formula & space group & system & method & work function [eV] \\
\hline
Co2Pt4Ni3 (001) & C2/m, monoclinic & 12.8 Å slab & HISS & 4.52 \\